Computed values

Formula  Case  Method  Remark  Result
isolated Au adatom on Co(0001) at an A step (square microfacet)  -  transition-state theory on r2SCAN+rVV10 with RPBE's prefactor  this method missed its lab check on barriers  per-path rate constant for interlayer hopping down the step at 25 °C 5900 s⁻¹; per-path rate constant for interlayer hopping down the step at 100 °C 270000 s⁻¹; per-path rate constant for interlayer hopping down the step at 250 °C 2.1e+07 s⁻¹; per-path rate constant for interlayer hopping down the step at 400 °C 2.3e+08 s⁻¹
bare Ru(0001)  C atom (in C6H14NSi; bonded to 3 H and C; one of 4 alike) of reacted SiH3(NiPr2) (split into C6H14NSi (on Ru) and 3 × H (on Ru)), coverage 0.99 per nm²  r2SCAN on r2SCAN+rVV10 geometries  other products may be lower; the hole is probably overscreened in this small cell; a charge-transfer final state, so the main line may lie higher  Bader charge on core-ionised C, counting the hole's positive charge -1.12 e; adsorbate Bader electron gain in the core-hole state (overstates charge transfer) 0.49
tetragonal (P42/nmc) HfO2 with In on 3.12% of the cation sites and Ta on 3.12% of the cation sites  stress-free, one quasi-random Hf30InTaO64 cell  HSE06 on r2SCAN+rVV10 geometries  not checked against measurements  energy of the highest filled state with respect to the polar Pca2_1 phase's, with the anions as the alignment reference -0.12 eV; conduction-band offset relative to the polar Pca21 phase (anion-aligned) 0.18 eV
Σ31 (7-32)[11-2] symmetric tilt grain boundary in bcc W  -  LAK + Landauer transport  the same calculation in r2SCAN missed its lab check  RA 1.73 fΩ m²; R̄ 56.3 %; Landauer conductance divided by cross-sectional area 0.3264 ×10¹⁵ S/m²